Calculated properties

Q: What does r2SCAN meta-GGA give for MgCd4S5 in #160?
A: The volume is 24.8 Å³/atom.

Task: estimate the AM05 result for AlTeSe in #1 (on the lattice of ScTeSe) (remark: doubtful: the gap is so narrow that the bands may be crossed or inverted).
Answer: calculated smallest direct gap 1.006 eV

Task: estimate the DFT (PBEsol) result for KLiSe in P-6m2.
Answer: bulk modulus 25 GPa

Q: What does HSEsol give for TaSi2C3 in #156 (+2% uniaxial strain along [0001], other dimensions held) (remark: without LO-TO splitting)?
A: The top optical phonon is 790 cm-1.